Computed values

Li6VCl8 (Fm-3m) by r2SCAN+U -> vibrational free energy at 50 K 36 meV/atom, vibrational free energy at 100 K 33 meV/atom, vibrational free energy at 200 K 18 meV/atom, vibrational free energy at 298 K -8 meV/atom, vibrational free energy at 600 K -130 meV/atom, vibrational free energy at 1000 K -350 meV/atom
YPdGa (No. 62) by DFT (r2SCAN) -> vibrational free energy at 50 K 23 meV/atom, vibrational free energy at 100 K 18 meV/atom, vibrational free energy at 200 K -6 meV/atom, vibrational free energy at 298 K -41 meV/atom, vibrational free energy at 600 K -193 meV/atom, vibrational free energy at 1000 K -454 meV/atom
Ti5Si4 (No. 92) by DFT (r2SCAN) -> vibrational free energy at 50 K 52 meV/atom, vibrational free energy at 100 K 51 meV/atom, vibrational free energy at 200 K 42 meV/atom, vibrational free energy at 298 K 25 meV/atom, vibrational free energy at 600 K -69 meV/atom, vibrational free energy at 1000 K -250 meV/atom
BaIBr (Pnma) by r2SCAN+rVV10 -> vibrational free energy at 50 K 13 meV/atom, vibrational free energy at 100 K 4 meV/atom, vibrational free energy at 200 K -30 meV/atom, vibrational free energy at 298 K -76 meV/atom, vibrational free energy at 600 K -263 meV/atom, vibrational free energy at 1000 K -571 meV/atom
ZnInGaTeSe3 (No. 1) by r2SCAN+rVV10 -> vibrational free energy at 50 K 25 meV/atom, vibrational free energy at 100 K 20 meV/atom, vibrational free energy at 200 K -4 meV/atom, vibrational free energy at 298 K -39 meV/atom, vibrational free energy at 600 K -190 meV/atom, vibrational free energy at 1000 K -450 meV/atom
anti-NiAs-type NbN by DFT (r2SCAN) -> vibrational free energy at 50 K 73 meV/atom, vibrational free energy at 100 K 72 meV/atom, vibrational free energy at 200 K 67 meV/atom, vibrational free energy at 298 K 54 meV/atom, vibrational free energy at 600 K -18 meV/atom, vibrational free energy at 1000 K -169 meV/atom
AuAlSe2 (No. 84) by r2SCAN+rVV10 -> vibrational free energy at 50 K 30 meV/atom, vibrational free energy at 100 K 23 meV/atom, vibrational free energy at 200 K -2 meV/atom, vibrational free energy at 298 K -38 meV/atom, vibrational free energy at 600 K -190 meV/atom, vibrational free energy at 1000 K -450 meV/atom
ZnMoTeO6 (P21212) by r2SCAN+rVV10 -> vibrational free energy at 50 K 66 meV/atom, vibrational free energy at 100 K 64 meV/atom, vibrational free energy at 200 K 53 meV/atom, vibrational free energy at 298 K 34 meV/atom, vibrational free energy at 600 K -60 meV/atom, vibrational free energy at 1000 K -239 meV/atom
Cs2ZrCl6 (No. 225) by r2SCAN+rVV10 -> vibrational free energy at 50 K 24 meV/atom, vibrational free energy at 100 K 18 meV/atom, vibrational free energy at 200 K -9 meV/atom, vibrational free energy at 298 K -47 meV/atom, vibrational free energy at 600 K -206 meV/atom, vibrational free energy at 1000 K -476 meV/atom
Ba(NH3)2Br2 (No. 166) by r2SCAN+rVV10 -> vibrational free energy at 50 K 191 meV/atom, vibrational free energy at 100 K 188 meV/atom, vibrational free energy at 200 K 175 meV/atom, vibrational free energy at 298 K 155 meV/atom, vibrational free energy at 600 K 69 meV/atom, vibrational free energy at 1000 K -88 meV/atom
SmPS4 (I41/acd) by DFT (r2SCAN) -> vibrational free energy at 50 K 46 meV/atom, vibrational free energy at 100 K 43 meV/atom, vibrational free energy at 200 K 27 meV/atom, vibrational free energy at 298 K 2 meV/atom, vibrational free energy at 600 K -114 meV/atom, vibrational free energy at 1000 K -325 meV/atom
LaAu2(SO4)4 (C2/m) by DFT (r2SCAN) -> vibrational free energy at 50 K 91 meV/atom, vibrational free energy at 100 K 89 meV/atom, vibrational free energy at 200 K 78 meV/atom, vibrational free energy at 298 K 62 meV/atom, vibrational free energy at 600 K -20 meV/atom, vibrational free energy at 1000 K -180 meV/atom
Na3LiP2O7 (No. 20) by DFT (r2SCAN) -> vibrational free energy at 50 K 82 meV/atom, vibrational free energy at 100 K 80 meV/atom, vibrational free energy at 200 K 71 meV/atom, vibrational free energy at 298 K 54 meV/atom, vibrational free energy at 600 K -29 meV/atom, vibrational free energy at 1000 K -192 meV/atom
D019 ZrNi3 (P63/mmc) by DFT (r2SCAN) -> vibrational free energy at 50 K 35 meV/atom, vibrational free energy at 100 K 33 meV/atom, vibrational free energy at 200 K 18 meV/atom, vibrational free energy at 298 K -7 meV/atom, vibrational free energy at 600 K -127 meV/atom, vibrational free energy at 1000 K -345 meV/atom
InAsO4·H2O (No. 2) by DFT (r2SCAN) -> vibrational free energy at 50 K 126 meV/atom, vibrational free energy at 100 K 124 meV/atom, vibrational free energy at 200 K 116 meV/atom, vibrational free energy at 298 K 102 meV/atom, vibrational free energy at 600 K 28 meV/atom, vibrational free energy at 1000 K -118 meV/atom
Ga2SnO4 (No. 40) by DFT (r2SCAN) -> vibrational free energy at 50 K 63 meV/atom, vibrational free energy at 100 K 61 meV/atom, vibrational free energy at 200 K 49 meV/atom, vibrational free energy at 298 K 29 meV/atom, vibrational free energy at 600 K -68 meV/atom, vibrational free energy at 1000 K -252 meV/atom
Mn3Pt (No. 115) by DFT (r2SCAN) -> vibrational free energy at 50 K 30 meV/atom, vibrational free energy at 100 K 27 meV/atom, vibrational free energy at 200 K 9 meV/atom, vibrational free energy at 298 K -21 meV/atom, vibrational free energy at 600 K -154 meV/atom, vibrational free energy at 1000 K -389 meV/atom
RbK(NO3)2 (C2/c) by DFT (r2SCAN) -> vibrational free energy at 50 K 87 meV/atom, vibrational free energy at 100 K 83 meV/atom, vibrational free energy at 200 K 66 meV/atom, vibrational free energy at 298 K 41 meV/atom, vibrational free energy at 600 K -67 meV/atom, vibrational free energy at 1000 K -261 meV/atom
Y2V2O7 (P-1) by r2SCAN+U -> vibrational free energy at 50 K 67 meV/atom, vibrational free energy at 100 K 66 meV/atom, vibrational free energy at 200 K 57 meV/atom, vibrational free energy at 298 K 40 meV/atom, vibrational free energy at 600 K -47 meV/atom, vibrational free energy at 1000 K -217 meV/atom
BaMg3GeN4 (Cm) by DFT (r2SCAN) -> vibrational free energy at 50 K 67 meV/atom, vibrational free energy at 100 K 65 meV/atom, vibrational free energy at 200 K 57 meV/atom, vibrational free energy at 298 K 41 meV/atom, vibrational free energy at 600 K -43 meV/atom, vibrational free energy at 1000 K -210 meV/atom
Na2SnTeO6 (P21/c) by DFT (r2SCAN) -> vibrational free energy at 50 K 66 meV/atom, vibrational free energy at 100 K 64 meV/atom, vibrational free energy at 200 K 56 meV/atom, vibrational free energy at 298 K 40 meV/atom, vibrational free energy at 600 K -46 meV/atom, vibrational free energy at 1000 K -215 meV/atom
In2SiS3 (No. 2) by r2SCAN+rVV10 -> vibrational free energy at 50 K 34 meV/atom, vibrational free energy at 100 K 27 meV/atom, vibrational free energy at 200 K 2 meV/atom, vibrational free energy at 298 K -33 meV/atom, vibrational free energy at 600 K -183 meV/atom, vibrational free energy at 1000 K -439 meV/atom
Gd4Ru6O19 (No. 197) by DFT (r2SCAN) -> vibrational free energy at 50 K 66 meV/atom, vibrational free energy at 100 K 64 meV/atom, vibrational free energy at 200 K 55 meV/atom, vibrational free energy at 298 K 38 meV/atom, vibrational free energy at 600 K -50 meV/atom, vibrational free energy at 1000 K -221 meV/atom
KEu2I5 (No. 14) by r2SCAN+rVV10 -> vibrational free energy at 50 K 11 meV/atom, vibrational free energy at 100 K 1 meV/atom, vibrational free energy at 200 K -36 meV/atom, vibrational free energy at 298 K -85 meV/atom, vibrational free energy at 600 K -281 meV/atom, vibrational free energy at 1000 K -601 meV/atom